First-principles data

Crystal & Space group & Functional & Result \\
\hline
Cl6Mo5Se6 & P31m & r2SCAN+rVV10 & site magnetic moment (max.) 1.83 Bohr magnetons; μ_0M 0.00 T; ferromagnetic stabilization energy relative to the lowest competing magnetic order -298 meV per magnetic atom \\
CsRh3S4 & P6/mmm & HSE06 & calculated bandgap energy 0.0 eV \\
CFe6Zn2 & P4/mmm & r2SCAN & site magnetic moment (max.) 2.85 Bohr magnetons; μ_0M 1.67 T; magnitude of the spin polarisation P at the Fermi energy 40 %; ferromagnetic stabilization energy relative to the lowest competing magnetic order 40 meV per magnetic atom \\
Bi2Rb2Se6Zr & P-31m & r2SCAN+rVV10 & heat of formation -1.1 eV atom⁻¹ \\